compound	symmetry	theory	mean density of states in a window of roughly ±0.2 eV centred on E$_F$ [states/eV per atom]	average Fermi velocity [10⁵ m/s]
Hf3 Si1	Pm-3m, cubic	DFT (LDA)	0.928	3.669